Calculations on rhombohedral Ti₃TaC₂N₂ [R3̄m] with r2SCAN yield a DOS at E_F of 0.35 per eV per atom.

With r2SCAN, we obtain for monoclinic Au₃Sn₂Si [C2/c] a DOS at E_F of 0.36 per eV per atom.

With r2SCAN, we obtain for rhombohedral Cu₃AmTe₃ [R3̄] a DOS at E_F of 0.49 per eV per atom.

Calculations on monoclinic Ca₅Rh₂Zn₅ [C2/m] with r2SCAN yield a DOS at E_F of 0.50 per eV per atom.

Calculations on CrV2Te3Se [Cm] with r2SCAN yield a DOS at E_F of 0.24 per eV per atom.

Calculations on orthorhombic Sc₃Ir₇B₂ [Cmmm] with r2SCAN yield a DOS at E_F of 0.45 per eV per atom.

With r2SCAN, we obtain for orthorhombic Ni₁₄PtSn [Amm2] a DOS at E_F of 0.97 per eV per atom.

Calculations on orthorhombic LaIr₂Ge₄ [Pnma] with r2SCAN yield a DOS at E_F of 0.27 per eV per atom.

Calculations on Ir2AuB2 [I4/mmm] with r2SCAN yield a DOS at E_F of 0.25 per eV per atom.

With r2SCAN, we obtain for cubic HfRhIrZn [F4̄3m] a DOS at E_F of 0.11 per eV per atom.

With r2SCAN, we obtain for tetragonal Mn₂Co₂Ni₂InAl [P4̄m2] a DOS at E_F of 0.27 per eV per atom.

With r2SCAN, we obtain for orthorhombic Ag₂Au₄Zn [Cmmm] a DOS at E_F of 0.26 per eV per atom.